Calculated properties

crystal  space group  system  theory  remark  cell volume per atom [Å³ per atom]
V2TaTiC4  No. 13  +0.75% isotropic strain within the (100) plane  GFN1-xTB (tight binding)  doubtful: it relaxed to a cell whose proportions differ from the given one's by over 8%  8.4